Simulation summary

C12H17OP (space group P21)
functional: r2SCAN+rVV10 shifted to the HSE06 gap
refractive index in the long-wavelength limit: 1.70
clamped-ion dielectric permittivity ε(∞): 2.88
refractive index n (λ = 589 nm): 1.72
Δn(λ → ∞): 0.128
refractive-index anisotropy at 589 nm: 0.145
V-number: 35

monoclinic Cs2NiP2S6 (space group P2_1/c)
functional: r2SCAN+rVV10 shifted to the HSE06 gap
refractive index in the long-wavelength limit: 2.10
clamped-ion dielectric permittivity ε(∞): 4.39
refractive index n (λ = 589 nm): 2.17
Δn(λ → ∞): 0.214
refractive-index anisotropy at 589 nm: 0.242
V-number: 21

monoclinic CrOSe (space group C2/m)
functional: r2SCAN shifted to the HSE06 gap
refractive index in the long-wavelength limit: 2.87
clamped-ion dielectric permittivity ε(∞): 8.26
refractive index n (λ = 589 nm): 3.41
Δn(λ → ∞): 0.651
refractive-index anisotropy at 589 nm: 1.017
direct optical absorption onset E_onset at 1 μm⁻¹: 2.28 eV

InI2 (space group Pnna)
functional: r2SCAN+rVV10 shifted to the HSE06 gap
refractive index in the long-wavelength limit: 2.26
clamped-ion dielectric permittivity ε(∞): 5.12
refractive index n (λ = 589 nm): 2.44
Δn(λ → ∞): 0.040
refractive-index anisotropy at 589 nm: 0.042
direct optical absorption onset E_onset at 1 μm⁻¹: 2.73 eV